Calculated properties

Crystal & Space group & Case & Method & Result \\
\hline
WVN2 & P63/mmc & neutral B interstitial, 32-atom cell & revTPSS & DOS within ~0.4 eV of E_F 0.313 states/eV per atom \\
cesium superoxide & I4/mmm & S substitutional on O (S_O), -2% (001) epitaxial strain, dopant fraction 1/16 & BLYP & DOS within ~0.4 eV of E_F 1.147 states/eV per atom \\
TiCo2Mn & Fm-3m & neutral Ti-on-Mn antisite, 32-atom cell & LDA & DOS within ~0.4 eV of E_F 0.790 states/eV per atom; DOS spin polarization near E_F 0.29 %; net μ_spin per cell 33.25 μB; largest atomic spin magnetic moment 2.787 μB \\
PdNiAs & P31m & - & r2SCAN & DOS within ~0.4 eV of E_F 0.560 states/eV per atom \\